[PBEsol ΔSCF on r2SCAN+rVV10 geometries] bare (111)-oriented iridium surface, surface Ir atom (bonded to 9 Ir, and to Ti of the adsorbate; level with the adsorbate-free surface's top heavy atom) beside intact adsorbed Ti(OMe)4, coverage 0.98 per nm² (remark: its lab check passed, but had no case like this): Ir 4f7/2 binding energy (referenced to the Fermi level, calibrated to one measured line) = 60.41 eV, Ir 4f7/2 CLS relative to the substrate component = -0.40 eV